Formula  Space group  Case  Functional  Remark  Result
hydroxylated α-cristobalite SiO2(101) (single silanols, 4.9 OH/nm²)  -  band of the Si-O stretch of OH bonded to Si (mixed with the motion of the slab's own bonds; one mode per cell) at the reacting site before the step O-HfCl3* + H2S → O-HfCl2(SH)* + HCl (earlier: HfCl4 binds at O-H and loses Cl as HCl), 1.6 nm² cell  DFT (PBEsol)  such values missed their lab check in r2SCAN+rVV10  harmonic vibrational wavenumber ν̃ 953 1/cm
polar orthorhombic HfO2  Pca2_1, no. 29  C_O–C_O pair, charge +2, at a 4-fold site of O, C1 symmetry, local vibrational mode: the only one, mainly a stretch of C-C  r2SCAN meta-GGA  its lab check passed, but had no case like this  ω_harm 1857 1/cm; harmonic vibrational frequency with carbon-13 substituted for both of the defect's carbon-12 atoms 1784 1/cm
a-InGaZnO4 with 6.9 surface OH sites per nm²  -  band of the O-H stretch of weakly hydrogen-bonded OH bonded to two Zn (one mode per cell) at the reacting site before the step O-H* + O-MoO2Cl* → (O)2MoO2* + HCl (earlier: MoO2Cl2 binds at O-H and loses Cl as HCl), 1.2 nm² cell  rev-vdW-DF2  such values missed their lab check in r2SCAN+rVV10; one small patch, and a learned potential made the glass  harmonic vibrational wavenumber ν̃ 3599 1/cm
diamond-cubic Ge  -  N_Ge–O_i pair, at the measured lattice, charge 0, C1 symmetry, local vibrational mode: the 2nd highest of 4  r2SCAN meta-GGA  the cell may be too small  ω_harm 634 1/cm; harmonic vibrational frequency (64-site supercell, single k-point) 621 1/cm; harmonic wavenumber after ¹⁶O → ¹⁸O isotopic substitution of the defect's oxygen 633 1/cm; harmonic wavenumber after ¹⁴N → ¹⁵N isotopic substitution at the defect N atom 615 1/cm
hexagonal La2O3(0001) hydroxylated to 10.0 OH groups per nm²  -  band of the bend of OH bonded to Hf and two La (the 3rd highest in wavenumber of 4 such; one mode per cell) at the reacting site before the step O-HfCl3* + H2O → O-HfCl2(OH)* + HCl (earlier: HfCl4 binds at O-H and loses Cl as HCl), 1.2 nm² cell  rev-vdW-DF2  such values missed their lab check in r2SCAN+rVV10; one of several forms of this termination; less sure, as it couples to atoms that were held  harmonic vibrational wavenumber ν̃ 739 1/cm
zinc blende SiC  -  B_Si–C_Si pair, 3C polytype, charge 0, Cs symmetry, local vibrational mode: the 3rd highest of 6, mostly of atoms other than the defect's C and B, in a phonon gap  RPBE at r²SCAN's lattice  its lab check passed, but had no case like this  ω_harm 703 1/cm
bixbyite In2O3  -  Al_In–Si_In pair, charge +1, C1 symmetry, local vibrational mode: the 7th highest of 8 found about its light atoms, mostly of atoms other than the defect's Si and Al, in a phonon gap  r2SCAN meta-GGA  its lab check passed, but had no case like this; the structure may be metastable in r2SCAN; the defect has a further local mode, which wasn't calculated  ω_harm 280 1/cm
hydroxylated monoclinic ZrO2(001) (bridging OH density 7.5 nm⁻²)  -  loss peak (mostly the O-H stretch of hydrogen-bonded OH bonded to two Zr) in the infrared difference spectrum (after less before, reacting groups only, field normal to the surface, 20 cm-1 line width) of the step O-H* + SiMe3(NMe2) → O-SiMe3* + HNMe2, 1.1 nm² cell  r²SCAN+rVV10  such values missed their lab check in r2SCAN+rVV10; the product may have lower forms  harmonic vibrational wavenumber ν̃ 3542 1/cm